Calculated properties

| Formula | Space group | System | Method | Remark | Result |
|---|---|---|---|---|---|
| orthorhombic perovskite barium titanate | - | +3% biaxial strain parallel to (001) | rigid-ion Morse (force field) | doubtful | E_strained − E_unstrained 23.42 meV/atom; mean in-plane stress (negative in compression) 9.301 GPa |
| HfZr2S6 | - | sheet, +3% uniaxial strain in its plane, at right angles to a shortest lattice vector, other dimensions held | PBEsol | - | E_strained − E_unstrained 7.882 meV/atom; σ2D (uniaxial, tensile positive) 2.246 N/m |
| B20 cobalt monosilicide | P2₁3 | +3.6% biaxial strain parallel to (001) | MACE-MPA-0 (machine-learned potential) | - | E_strained − E_unstrained 34.50 meV/atom; mean in-plane stress (negative in compression) 13.15 GPa |
| ordered WS₀.₂₅Se₁.₇₅ | Cm | under uniaxial strain of +1.5% in the [100] direction | GFN1-xTB (tight binding) | - | E_strained − E_unstrained 0.817 meV/atom; σ_uniaxial (tensile > 0) 0.884 GPa |
| beta-Ge3N4 | P63/m | -3.6% biaxial strain in the (0001) plane | PBEsol | - | E_strained − E_unstrained 41.56 meV/atom; mean in-plane stress (negative in compression) -15.21 GPa |
| Mo₃TlTe₃ | P6₃/m | under uniaxial strain of -1.6% in the [0001] direction | PBEsol | - | E_strained − E_unstrained 3.789 meV/atom; σ_uniaxial (tensile > 0) -2.978 GPa |
| Cd₆ZnSTe₆ | Cm | +1% biaxial strain parallel to (100) | Stillinger-Weber (force field) | - | E_strained − E_unstrained 1.713 meV/atom; mean in-plane stress (negative in compression) 0.859 GPa |
| NbMoN₂ | Pmm2 | -2.4% biaxial strain parallel to (001) | PET-OMat-S (machine-learned potential) | - | E_strained − E_unstrained 28.10 meV/atom; mean in-plane stress (negative in compression) -18.13 GPa |
| ordered Si₀.₅Ge₀.₅ | P3m1 | under uniaxial strain of +2% in the [0001] direction | Tersoff (force field) | - | E_strained − E_unstrained 4.169 meV/atom; σ_uniaxial (tensile > 0) 3.132 GPa |
| ordered AgCl₀.₈Br₀.₂ | C2/m | -3% biaxial strain parallel to (001) | PBEsol | - | E_strained − E_unstrained 4.886 meV/atom; mean in-plane stress (negative in compression) -1.215 GPa |
| ScVTe₁₀ | - | isolated sheet, strained -1.6% along both in-plane axes | PET-OMat-S (machine-learned potential) | - | E_strained − E_unstrained 4.224 meV/atom; average in-plane stress (tensile positive) -0.978 N/m |
| Rb₂CsScF₆ | I4/m | -1.2% biaxial strain parallel to (110) | PBEsol | - | E_strained − E_unstrained 1.660 meV/atom; mean in-plane stress (negative in compression) -0.867 GPa |